Calculated properties

* ZrCo4Sn6 (space group I-42m): DFT-r2SCAN formation energy -0.01 eV/atom
* Ca$_2$Cu$_7$In$_{12}$ (space group P$\bar{3}$, no. 147): DFT-r2SCAN formation energy -0.14 eV/atom
* NH$_4$CuPO$_4$·H$_2$O (space group P2$_1$/c, no. 14): r2SCAN+U+rVV10 formation energy -1.26 eV/atom
* AgCuMnCl$_6$ (space group P$\bar{3}$1c, no. 163): r2SCAN+U formation energy -0.93 eV/atom
* Hf$_4$RhZn (space group P4/mmm, no. 123): DFT-r2SCAN formation energy -0.43 eV/atom
* Ti$_6$NbIn$_3$ (space group P2$_1$/m, no. 11): DFT-r2SCAN formation energy -0.19 eV/atom
* CsHgBr3 (space group Pm-3m): r2SCAN+rVV10 formation energy -1.17 eV/atom
* K2NpO2Cl4 (space group C2/m): r2SCAN+U formation energy -2.32 eV/atom
* CaLa5Zn4 (space group P4/mmm): DFT-r2SCAN formation energy -0.26 eV/atom
* Sr2Pd6In (space group C2/m): DFT-r2SCAN formation energy -0.57 eV/atom
* Sr₂NbWN₅ (space group Cmc2₁, no. 36): DFT-r2SCAN formation energy -1.08 eV/atom
* CaIn$_2$Ga (space group P4/mmm, no. 123): DFT-r2SCAN formation energy -0.35 eV/atom